DFT results

We ran r2SCAN+rVV10//rev-vdW-DF2 on CH3O adsorbed on the Mo(110) surface with 2.3 preadsorbed Cp ligands per nm² (periodic surface cell of 1.75 square nanometres) (remark: the same calculation in rev-vdW-DF2 missed its lab check on clean surfaces; the clean surface's cell may differ in width) and found that its adsorption energy penalty vs. the clean surface (positive = weaker binding) is 0.18 eV.
When a surface O atom (bonded to Si, and to Zr of the adsorbate; accepting an H bond from O; 0.2 Å below the adsorbate-free surface's top heavy atom) beside reacted ZrCp(NMe2)3 (turned into C11H24N3Zr (with H from the slab, on O)) on a-SiO2 (4.1 OH/nm²) (coverage 0.69 × 10¹⁴ cm⁻²) is calculated with HSE06 ΔSCF on r2SCAN+rVV10 geometries (remark: its lab check passed, but had no case like this; one small patch, and a learned potential made the glass; the surface is metastable, as it has a lower form; other products may be lower), the O 1s XPS peak position on a binding-energy scale zeroed at the adsorbate-free surface's vacuum level and calibrated with one measured line is 536.16 eV and the O 1s binding energy shift relative to the substrate peak is -2.01 eV.
We ran DFT (LDA) on rock salt AlN with Zn on 8.33% of the cation sites and Hf on 8.33% of the cation sites (stress-free, one quasi-random Al40Zn4Hf4N48 cell) (remark: the same calculation in HSE06 missed its lab check) and found that its calculated energy band gap (counting any defect levels) is 2.1 eV.
We ran rev-vdW-DF2 on gaseous Sn(NO3)4 (from the crystal with space group P21/c, 4 formula units per primitive cell) and found that its net dipole moment is 0.00 D, its lowest harmonic vibrational wavenumber is 53 1/cm and its mean Sn-O bond length is 2.200 Å.
We ran LAK on r2SCAN geometries on an In atom (neighbours O at 2.03, 2.12, 2.14 and 2.21 Å; nearest metal Zn at 3.01 Å; 1.99 Å from the defect) with the most spin in its sphere at an O vacancy (charge +1; the missing O was bonded to 1 In and 3 Zn; nearest metals Zn at 2.0 Å, In at 2.0 Å, Zn at 2.3 Å, Zn at 2.4 Å and Zn at 3.6 Å) in amorphous In-Zn oxide (In:Zn = 1:5) (remark: a learned potential made the glass; this form is never the stable one in HSE06) and found that its spin-up minus spin-down s-electron count in the atomic PAW sphere is 0.034 electrons, its p-electron spin moment of the atom within its PAW sphere is 0.045 electrons and its local d spin magnetization in the PAW sphere is 0.008 electrons.
When the reaction CoCp(CO)2* → CoCp(CO)* + CO* on Al/Co-terminated CoAl(110) is calculated with r2SCAN+rVV10//rev-vdW-DF2 (remark: the same calculation in rev-vdW-DF2 missed its lab check; the program warned about an electronic state; it probably has a faster way to split; the slab's lower magnetic state isn't used), the E_a from the adsorbed reactant is 0.00 eV and the transition-state energy referenced to the vapor-phase reactant is -3.22 eV.
We ran r2SCAN+rVV10 on EtSH adsorbed on GaN(0001), with OH on three in four of the top Ga atoms and H2O on the rest (undissociated, 0.95 molecules/nm²) (remark: the slab has an unscreened polarization field; the surface is metastable, as it has a lower form) and found that its q_ads (Bader, net) is 0.03 e and its vacuum level shift upon adsorption is 0.05 eV.
We ran DFT (r2SCAN) on Pd at the fcc Cu Σ13 (320)[001] symmetric tilt boundary (most energetically favourable site, 1 impurity atom per 0.69 nm²) and found that its shortest Pd-Cu distance from the solute is 2.68 Å, its net atomic charge of the Pd solute (Bader) is -0.34 e and its site volume of the Pd solute from Voronoi tessellation is 13.9 Å3.
We ran scalar-relativistic LDA on an isolated pair of neutral I and Cs atoms (lowest electronic state found, relative to the separate atoms) (remark: not checked against measurements) and found that its E_int at R = 1.4 Å is 83.00 eV, its E_int at R = 1.5 Å is 59.52 eV, its E_int at R = 1.6 Å is 42.80 eV, its E_int at R = 1.8 Å is 21.91 eV, its E_int at R = 2 Å is 10.14 eV and its E_int at R = 2.2 Å is 3.410 eV.
We ran r2SCAN+rVV10 on the ligand transfer F* + SiCl4 → Cl* + SiFCl3, which hands Cl to a top Al atom (originally bonded to 4 F and 2 O) on amorphous AlOF model (in-plane supercell area: 1.39 nm2) (remark: one site of one small amorphous model; the starting site has a lower form) and found that its change in zero-point energy from the adsorbed state to the transition state is -0.01 eV, its zero-point energy correction to the transition-state energy, relative to the separated reactants is 0.01 eV, its zero-point vibrational energy correction to the adsorption energy before reaction is 0.02 eV and its ZPVE correction to ΔE_rxn (separated products relative to separated reactants) is 0.00 eV.
When random substitution of silicon by calcium in rhombohedral CaSi2 [R-3m] (defect-to-lattice-site ratio 6.1:100, corresponding to 9% of the silicon positions) is calculated with DFT-PBEsol (remark: the lattice partly rebuilt itself on relaxing; a cell changed shape, which a film might not allow), the volumetric mass density is 2.44 g/cm3 and the (V − V_perfect)/V_perfect at equal number of lattice sites (uncertainty ≥ 0.5 pp) is 4.7 %.
When gaseous ReOBr⁻ (doublet, anion of: bromooxorhenium) is calculated with r2SCAN-D4//ωB97X-D3(BJ), the ΔE_elec (quartet − doublet) is 0.31 eV.
When a Ga atom (neighbours O at 1.82, 1.83, 1.88 and 1.92 Å; nearest metal Ga at 3.08 Å; 2.44 Å from the defect) at interstitial H (charge 0; as H on metal; nearest metals In at 2.3 Å, Ga at 2.3 Å, In at 2.4 Å, Ga at 2.4 Å and Ga at 2.9 Å) in amorphous In-Ga-Zn oxide (In:Ga:Zn = 2:2:1) is calculated with LAK on r2SCAN geometries (remark: a learned potential made the glass; the isotropic part lacks core polarization; this form is never the stable one in HSE06), the ⁶⁹Ga isotropic hyperfine coupling constant is -49.0 MHz, the principal hyperfine parameter A_ii(⁶⁹Ga), smallest by absolute value is -47.7 MHz, the principal ⁶⁹Ga hyperfine coupling constant of intermediate magnitude is -49.2 MHz and the largest-magnitude principal value of the ⁶⁹Ga hyperfine tensor is -50.3 MHz.
We ran rev-vdW-DF2 on Ta(NH2)Cl4 adsorbed on N-terminated ε-TaN(10-11) (remark: this method missed its lab check; a bond is so stretched that an adsorbate may be little more than its pieces; some starts fell apart, so it may be short-lived) and found that its formation energy w.r.t. Ta(s) + HCl(g) + NH3(g) + H2(g) is -8.32 eV.
We ran optB88-vdW//rev-vdW-DF2 on the reaction Ti(N(CH3)2)2Cl* + Al(CH3)2Cl2* → Ti(N(CH3)2)2(CH3)Cl* + Al(CH3)Cl2* on Al-terminated Al3Ti(110) (remark: the same calculation in rev-vdW-DF2 missed its lab check; only an estimate, as no saddle converged) and found that its barrier height from the separately adsorbed reactants is 1.39 eV.
We ran DFT (r2SCAN) on an O atom (of a hydroxyl; neighbours Zn at 2.06 Å (which has 4 O), Zn at 2.07 Å (4 O), In at 2.24 Å (6 O); H at 0.969 Å; 0.97 Å from the defect) at interstitial H (charge -1; as a hydroxyl; nearest metals Zn at 2.6 Å, Zn at 2.7 Å, In at 2.7 Å, In at 2.9 Å and Zn at 3.4 Å) in InGaZnO4 with an amorphous structure (remark: such values missed their lab check; a learned potential made the glass; it may ionize in a larger cell; metals trap two of the electrons, and in HSE06 such forms are almost never as stable as charge +1) and found that its nuclear quadrupole coupling constant C_Q of ¹⁷O is -6.15 MHz and its electric field gradient asymmetry parameter is 0.26.
When the aqueous cleavage of the Si-O bond of Si(SiH3)3-OH (a cluster model of silicon) by HF2⁻ (3 further explicit waters, etchant at 1 mol/L, associative path) is calculated with LC-ωPBE-D3(BJ)/SMD//B3LYP-D4 (remark: this method missed its lab check; in ωB97M-V/SMD it lies below a neighboring minimum, so is no barrier from that side), the Gibbs energy of the Si–O cleavage/H-transfer transition state TS2 at 25 °C relative to the reactants at infinite separation is 39.1 kJ mol⁻¹.
When gaseous Ta(NtBu)F (name: (tert-butylimido)fluorotantalum) is calculated with r2SCAN-D4//ωB97X-D3(BJ), the singlet–triplet splitting ΔE_ST (triplet minus singlet, no ZPE) is 0.18 eV.
When gaseous RhCl(OH)⁻ (triplet, anion of: chloro(hydroxo)rhodium) is calculated with r2SCAN-D4//ωB97X-D3(BJ) (remark: the singlet is spin-contaminated, so the true gap is probably about twice this), the E_el(S = 0) − E_el(S = 1) is 0.40 eV.
When the removal of one surface atom as GeH2(g) on Si0.5Ge0.5(100)-(2×1) bearing one H on each dimer atom, following adsorption of 0.8 HF per square nanometre (in-plane supercell area: 1.23 nm2) is calculated with rev-vdW-DF2//r2SCAN+rVV10 (remark: not checked against measurements; a rebuilt layer, which a real surface needn't reach; an upper bound; one random arrangement of the alloy), the ΔE_removal at the most favorable site found, with any ligands drawn from the surface is 3.50 eV.
When an O atom (neighbours In at 2.10 Å (which has 5 O), In at 2.10 Å (5 O), In at 2.19 Å (5 O), In at 2.60 Å (6 O)) in In-Ga-Zn oxide (amorphous, 5:1:6 metal atomic ratio) (defect-free, melt-quenched sample 1, broadened by 1 eV, energy scale aligned to the experimental peak of ZnO) is calculated with r2SCAN with a full core hole (remark: such values missed their lab check; a learned potential made the glass), the O K-edge XANES onset energy at σ = 0.25 Mb is 531.32 eV, the centroid energy of the O K-edge absorption spectrum between 528 and 548 eV is 538.41 eV, the O K-edge XAS peak position (1st of 4 peaks) is 532.8 eV, the energy of the 2nd of 4 peaks in the O K-edge XANES is 538.0 eV, the oxygen K-edge NEXAFS peak position (3rd peak out of 4) is 539.3 eV and the E_peak (O K-edge XAS, peak 4 of 4) is 542.9 eV.
We ran CCSD(T)//ωB97X-D3(BJ) on gaseous AlMe2(iBu) (name: isobutyldimethylaluminium) (remark: not checked against measurements; the ion is at best metastable) and found that its adiabatic electron affinity EA_ad is 0.04 eV and its vertical detachment energy (VDE) of the anion is 0.72 eV.
When the gas-phase ion-pair formation e⁻ + Ru(allyl)(CO) → Ru(CO)⁺ + allyl⁻ + e⁻ is calculated with PBE0-D3(BJ)//ωB97X-D3(BJ) (remark: not checked against measurements), the 0 K thermochemical limit for the reaction is 10.00 eV.
When the aqueous equilibrium [VO(O2)2(H2O)]⁻ ⇌ [VO(O2)2(OH)]²⁻ + H⁺ (ligand, in any protonation state: peroxide) is calculated with r2SCAN-D4/SMD//B3LYP-D4 with 12 explicit outer waters (remark: the same calculation in ωB97M-V/SMD missed its lab check; the method's mean absolute error on like measurements is 2.6 log units), the acid dissociation constant (pKa) at 25 °C is 8.0.
We ran harmonic transition-state theory on optB88-vdW//rev-vdW-DF2 on the reaction Ir(EtCp)(cod)* → Ir(cyclo[C(CHCH3)CHCHCHCH])(cod)* + H* on Al/Ir-terminated IrAl(110) (cod: 1,5-cyclooctadiene) (remark: the same calculation in rev-vdW-DF2 missed its lab check on barriers) and found that its log10 k_f(200 °C) in s⁻¹ is 3.5, its log10 k_f(300 °C) in s⁻¹ is 5.1, its log10 k_f(400 °C) in s⁻¹ is 6.2, its log10(k_rev/s⁻¹) at 300 °C, per site at unit coverages is -5.5 and its reactive sticking coefficient at 300 °C (log10) is -3.1.
We ran r2SCAN+rVV10 on one Ar atom in amorphous silicon oxycarbide with 9% C and no H (modelled as Si42C10O64) (at one cell's bottleneck, in a ring of 9 Si and 9 O atoms, centred 2.46 Å from the nearest atom of the undisturbed glass, closest contact Ar to O 2.61 Å, at the transition state) (remark: the glass is a bond-switching model) and found that its Bader topological charge of Ar is 0.00 e, its maximum host-atom displacement is 0.26 Å and its energy cost of deforming the glass is 0.22 eV.
We ran r2SCAN on HSE06 geometries on a N-site vacancy next to the H interstitial (V_N–H_i) in β-Si3N4 (charge +1, spin 1/2, on the N site with 3 Si at a mean 1.73 Å, about Cs symmetry, nucleus: N with 3 Si at 1.70 to 1.73 Å, 4.67 Å from the atom with the most spin) (remark: this charge is never the stable one; in a test radical the isotropic part was over 25% off the all-electron value) and found that its isotropic hyperfine parameter A_iso of ¹⁴N is 12.4 MHz and its ¹⁴N anisotropic hyperfine constant b (A∥ = a + 2b) is 1.92 MHz.
We ran TASK on r2SCAN geometries on the 3C polytype of SiC (F-43m) with bismuth substituting for 3.7% of the silicon at a dopant density of 1.8×10²¹ cm⁻³ (periodically doped with neutral impurities, r2SCAN cell parameters from before doping, excluding SOC) (remark: not checked against measurements) and found that its calculated undoped host band gap is 1.990 eV.
We ran LDA + Kubo-Greenwood on PBEsol geometries on N atoms randomly occupying interstitial sites in orthorhombic NiSi [Pnma] (concentration of 3.1 per 100 host sites, no thermal vibrations, isotropic average) (remark: not checked against measurements; over 15% unsure, as the sampled cells differ; a cell changed shape, which a film might not allow) and found that its residual resistivity ρ_0 is 61.1 μΩ-cm and its ρ_res/c (c = defect concentration) is 20 μΩ cm per % of sites.
We ran DFT (r2SCAN) on a Zn atom (bonded to 4 O; to 5 O without the defect; 2.38 Å from the defect) at an O vacancy (charge 0; the missing O was bonded to 1 In and 3 Zn; nearest metals Zn at 1.7 Å, Zn at 1.9 Å, In at 2.2 Å, Zn at 2.4 Å and Zn at 3.1 Å) in amorphous ternary oxide containing indium and zinc in a mole ratio of 1 to 3 (remark: such values missed their lab check; a learned potential made the glass; it may ionize in a larger cell; the sign means little, as η is near 1) and found that its ⁶⁷Zn C_Q is -23.5 MHz and its electric field gradient asymmetry parameter is 0.94.
When the reaction AlH3(N(CH3)3)* → AlH3* + N(CH3)3* on Al/Ni-terminated NiAl(110) precovered with 4.3 CO per nm² (0.94 nm² cell) is calculated with harmonic transition-state theory on optB88-vdW//rev-vdW-DF2 (remark: the same calculation in rev-vdW-DF2 missed its lab check on clean surfaces' barriers; may be too fast, as any rise to the separated fragments isn't counted), the log10 k_f(200 °C) in s⁻¹ is 4.5, the log10 k_f(300 °C) in s⁻¹ is 6.1, the log10 k_f(400 °C) in s⁻¹ is 7.3 and the log10 of the unblocked reaction probability per gas-surface encounter at 300 °C (no blocking by the layer) is 0.0.
We ran r2SCAN+rVV10//rev-vdW-DF2 on an adlayer of atomic O on Ni-terminated δ-Ni2Si(100) (axes b < a < c) (periodic surface cell of 1.05 square nanometres) (remark: not checked against measurements; may be too high, as it was run without spin) and found that its E_form per adsorbate (mean, 1.0 nm⁻², O2(g) reference) is -2.83 eV, its E_form per adsorbate (mean, 3.8 nm⁻², O2(g) reference) is -2.82 eV and its E_form per adsorbate (mean, 5.7 nm⁻², O2(g) reference) is -2.70 eV.